[r2SCAN+rVV10] shorted metal-ferroelectric-metal structure of Pca2_1 Hf0.5Zr0.5O2(001) with O-terminated RuO2(100) as top and bottom electrodes, 8 cation planes thick, ordered alloy, rutile RuO2 strained to fit the film, abrupt single-domain model, polarization counted from cubic fluorite, with 1/2 O removed and 1/2 F added for each outermost cation at its top interface, polarized away from the top interface, at the interface that the polarization points away from (remark: not checked against measurements; the film reconstructed here): areal density of contacts between zirconium in the film and oxygen in the electrode = 5.0 per nm², shortest contact distance between film Zr and electrode O atoms = 2.12 angstrom, average length of interfacial contacts between Zr atoms of the film and O atoms of the electrode = 2.32 angstrom, areal density of contacts between hafnium in the film and oxygen in the electrode = 6.3 per nm², shortest contact distance between film Hf and electrode O atoms = 2.13 angstrom, average length of interfacial contacts between Hf atoms of the film and O atoms of the electrode = 2.27 angstrom